Calculated properties

Task: estimate the r2SCAN result for a 2D sheet of antimony selenide.
Answer: ionization energy 5.4 eV